First-principles data

| compound | system | functional | remark | BE(C 1s) relative to the Fermi edge with single-line experimental calibration [eV] |
|---|---|---|---|---|
| distorted cubic TaN(100) without adsorbates | C atom (in C3H5O2; bonded to 2 O and C) of reacted EtCOOH (split into C3H5O2 (on Ta) and H (on Ta)), coverage 0.65 per nm² | RPBE ΔSCF on r²SCAN+rVV10 geometries | its lab check passed, but had no case like this; the thin slab distorts; the surface is metastable, as it has a lower form; the slab is probably too thin, so it may be 0.4 eV off; other products may be lower | 287.39 |
| Ir(111) with a quarter monolayer of O adsorbed at fcc hollows in a (2×2) pattern | C atom (in C5H5Ru; bonded to H, 2 C and Ru; one of 5 alike) of the adsorbed product of the step RuCp2 → Ru(C5H5)* + C5H5*, coverage 0.98 per nm² | PBEsol ΔSCF on r²SCAN+rVV10 geometries | its lab check passed, but had no case like this; the product may have lower forms | 284.49 |